DFT results

According to r²SCAN, an In atom (with a share of the trapped electrons; neighbours O at 2.09, 2.18, 2.38 and 2.40 Å; nearest metal Zn at 2.88 Å; 1.54 Å from the defect) at an O vacancy (charge 0; the missing O was bonded to 1 In, 1 Ga and 2 Zn; nearest metals In at 1.5 Å, Zn at 1.8 Å, Ga at 2.0 Å, Zn at 2.5 Å and Ga at 3.6 Å) in amorphous In-Ga-Zn oxide (In:Ga:Zn = 1:3:2) (remark: such values missed their lab check, which had only other elements; a learned potential made the glass) has a ¹¹⁵In quadrupolar coupling constant C_Q of 297 MHz and an electric-field-gradient (EFG) asymmetry η of 0.76.
According to HSE06-D3(BJ)//r2SCAN+rVV10 with a ωB97M-V cluster correction, the etch step (*O)3Si(NH2) + HF(g) + HF(g) → (*O)2SiF(NH2) + *OH + HF(g) (HF breaking the Si-O back bond, with a second HF as the proton's relay) on (101) α-cristobalite SiO2 bearing 4.9 NH2 groups per nm² (simulation box with 1.63 nm² in-plane area) (remark: not checked against measurements; the surface is metastable, as it has a lower form) has a ΔE_ads of the co-adsorbed reactant pair (negative if favorable) of -1.33 eV, a reaction energy from separated reactants to separated products of 0.43 eV and a reaction energy ΔEr (free reactants to adsorbed products, desorption excluded) of -0.15 eV.
At the r²SCAN level, Sn substituting for Cu at the (211) twin boundary in θ-CuAl2 (1.36 solute atoms per nm²) (remark: may include another fault beside the boundary; a lower, rearranged form isn't counted) shows a nearest-neighbour Sn–Cu spacing (minimum) of 2.48 Å, a nearest-neighbour Sn–Al spacing (minimum) of 2.74 Å and an extra boundary-normal displacement of the grains compared with the clean boundary (positive = expansion) of 0.15 Å.
At the HSE06 on r2SCAN geometries level, an Ru atom dissolved interstitially in amorphous As2Se3 (average of the lowest-energy sites of the cells) (remark: not checked against measurements; a learned potential made the glass; the guest binds to a flaw of the glass in some cells) shows a trap level Et − Ev (+4/+2) of 0.08 eV, a trap level Et − Ev (+2/0) of 0.57 eV and a trap level Et − Ev (0/-1) of 1.16 eV.
At the r2SCAN+rVV10 level, a surface O atom (bonded to 2 Hf; 0.2 Å below the adsorbate-free surface's top heavy atom) beside intact adsorbed Hf(NMe2)4 on clean monoclinic HfO2(001) slab (areal coverage of 0.95 per square nanometer) (remark: the surface is metastable, as it has a lower form; partly dissociated, with a bond stretched by over 18%; includes a rearrangement of the slab) shows a shortest O–Hf bond length of 1.96 Å and an O-Hf bond length (max) of 2.02 Å.
According to r²SCAN, Zr replacing Ti at the (113) twin boundary in C54-phase TiSi2 (substituting on the most compressed Ti site, one solute atom per 0.72 nm², with a the shortest axis and c the longest) (remark: not checked against measurements) has an E_seg vs. substitutional solute in bulk TiSi2 (E_seg < 0: segregation favored) of 0.00 eV.
At the r²SCAN level, a C interstitial defect in monoclinic ZrO2 (total spin moment of 1 μB in the +3 charge state and 0 μB in the +2 charge state, with a metastable structure in the +2 charge state) (remark: one charge is never the lowest (negative U)) shows a configuration coordinate displacement ΔQ for the +3/+2 transition of 2.48 amu^½ Å and a maximum displacement of any atom between the q = +3 and q = +2 geometries of 0.32 Å.
According to HSE06, magnesium on the aluminum site near the interface of a-Al2O3 on a-InGaZnO4 (0.5 Å into the amorphous Al2O3 from interface 2, at a site bonded to 4 O, Fermi level at the VBM of amorphous InGaZnO4, against hcp Mg and fcc Al) (remark: one site in one model; not converged with the cell's size; a hybrid's energy for a metal is a doubtful reference; not checked against measurements) has an E_form(q = 0) of 3.60 eV.
At the DD-PBE0 on HSE06 geometries level, Au incorporated on the Al sublattice in alpha-Al2O3 (R-3c, no. 167) (charge 0, spin 1, about C3 symmetry, nucleus: Al with 6 O at 1.84 to 1.97 Å, 2.85 Å from the atom with the most spin, mean of 3 alike) (remark: the isotropic part lacks core polarization) shows a ²⁷Al isotropic hyperfine coupling constant of -4.10 MHz and a ²⁷Al anisotropic hyperfine constant b (A∥ = a + 2b) of 0.50 MHz.
According to harmonic transition-state theory on rev-vdW-DF2, the Si2Cl6* → SiCl2SiCl3* + Cl* step on Si-terminated Mo3Si(110) at a CO precoverage of 3.0 nm⁻² (slab area 1.35 × 10⁻¹⁴ cm² per cell) (remark: this method missed its lab check on clean surfaces' barriers; DFT didn't follow the whole path; may be too fast, as any rise to the separated fragments isn't counted) has a 200 °C forward rate constant, log10(k/s⁻¹) of 11.1, a 300 °C forward rate constant, log10(k/s⁻¹) of 11.2 and a 400 °C forward rate constant, log10(k/s⁻¹) of 11.3.
At the GGA-PBEsol level, wurtzite AlN alloyed with Li and P at 8.33% and 8.33% of the cation sites, respectively (stress-free, one Al40Li4P4N48 SQS, most favourable unconstrained ferroelectric reversal path identified in a cell of 48 f.u.) (remark: not checked against measurements) shows a transition-state energy for polarization switching, relative to the initial polar state of 61.6 meV per formula unit.
At the r²SCAN level, Ta self-diffusion along the Σ7 (321)[-111] symmetric tilt grain boundary in bcc Ta (remark: this method missed its lab check) shows a Q = E_f + Em along [1-45] (E_f = 0 if no defect must form) of 2.73 eV.